## MnFe2Al intermetallic (I4/mmm)
DFT (r2SCAN) results
calculated energy gap between occupied and unoccupied states: 0.000 eV

## sphalerite-type CdSe
r2SCAN+rVV10 results
remark: doubtful: it includes the strain energy of another functional's geometry
enthalpy of formation: -0.71 eV/atom
experiment: CdSe (P63mc): formation enthalpy = -144.8 kJ/mol